Within HSE06-D3//r2SCAN+rVV10, CoCp(CO)2 adsorbed on bare bixbyite Y2O3(111) (0.52 intact molecules per nm²) (remark: not checked against measurements) is found to have an energy of adsorption, negative when adsorption is favorable of -2.18 eV.
AlMe3 adsorbed on α-quartz SiO2(0001) with 9.7 geminal silanols per nm² (0.70 intact molecules per nm²) was studied in RPA+rSE@PBEsol//r2SCAN+rVV10 (remark: not checked against measurements; counts from the monomer, though the vapour can be largely dimers), where its energy of adsorption, negative when adsorption is favorable equals -0.92 eV.